Simulation summary

formula & theory & remark & result \\
\hline
amorphous Si0.5B0.21La0.17Sr0.12O1.69 & r2SCAN+rVV10 & a learned potential made the glass & mass per unit volume 3.468 g/cm3; Young's modulus 63.4 GPa; average cation coordination number 4.72; average bond length 1.994 Å; ΔEf -3.10 eV/atom \\
amorphous As0.59Te0.078Se0.332 & r2SCAN+D3 & a learned potential made the glass & formation energy E_f 0.0446 eV/atom \\
amorphous Zr0.68Hf0.17Si0.15O2 & r2SCAN with HSE06's shift & a learned potential made the glass & computed E_Tauc 5.22 eV; refractive index at 633 nm 2.058 \\
amorphous silicon lanthanum aluminum oxynitride (La/(Si+La+Al) = 0.3, Al/(Si+La+Al) = 0.05, N/(N+O) = 0.19) & r²SCAN & a learned potential made the glass & static k value 11.8 \\
amorphous Ta0.7La0.15Sc0.15O2.2 & r²SCAN & a learned potential made the glass & static k value 17.6 \\
amorphous Si0.38Sb0.3Te0.32 & r2SCAN+rVV10 & a learned potential made the glass & mass per unit volume 4.753 g/cm3; Young's modulus 34.1 GPa; average coordination number Z 3.13; average bond length 2.614 Å; ΔEf 0.0979 eV/atom \\
amorphous zirconium yttrium hafnium oxynitride (Y/(Zr+Y+Hf) = 0.2, Hf/(Zr+Y+Hf) = 0.16, N/(N+O) = 0.28) & r2SCAN+rVV10 & a learned potential made the glass & mass per unit volume 6.142 g/cm3; Young's modulus 142 GPa; average cation coordination number 6.12; average bond length 2.184 Å; ΔEf -3.11 eV/atom \\
amorphous Ge0.23As0.18Sb0.18Se0.41 & r2SCAN with HSE06's shift & a learned potential made the glass & refractive index at 1550 nm 3.624 \\
amorphous Zn52Ga23In19Zr6 oxide & r²SCAN & a learned potential made the glass & static k value 14.5 \\
amorphous Zr0.59Al0.34Ta0.07O1.865 & r2SCAN+rVV10 & a learned potential made the glass & mass per unit volume 5.041 g/cm3; Young's modulus 139 GPa; average cation coordination number 5.84; average bond length 2.034 Å; ΔEf -3.47 eV/atom \\
amorphous Si70Al23Ba7 oxynitride with 42% N & r2SCAN with HSE06's shift & a learned potential made the glass & computed E_Tauc 5.17 eV; refractive index at 633 nm 1.767 \\
amorphous Sn0.46Ga0.34In0.2O1.73 & r²SCAN & a learned potential made the glass & static k value 14.8 \\
amorphous Fe0.69Ta0.07B0.08P0.16 & r²SCAN & a learned potential made the glass & mass per unit volume 8.079 g/cm3; average coordination number Z 12.0; average bond length 2.547 Å; ΔEf -0.105 eV/atom \\
amorphous Sn0.5Al0.4Ge0.1O1.8 & r²SCAN & a learned potential made the glass & static k value 12.3 \\
amorphous Nb78La22 oxide & r2SCAN+rVV10 & a learned potential made the glass & mass per unit volume 4.943 g/cm3; Young's modulus 82.4 GPa; average cation coordination number 6.17; average bond length 2.122 Å; ΔEf -3.08 eV/atom \\
amorphous aluminum hafnium lanthanum oxynitride (Hf/(Al+Hf+La) = 0.36, La/(Al+Hf+La) = 0.26, N/(N+O) = 0.5) & r²SCAN & a learned potential made the glass & static k value 17.7 \\